Computed values

DFT (PBEsol) run on Sc4TiSb5 (I4/mmm), (110) surface, 11.5 Å film finished: electron work function = 4.2 eV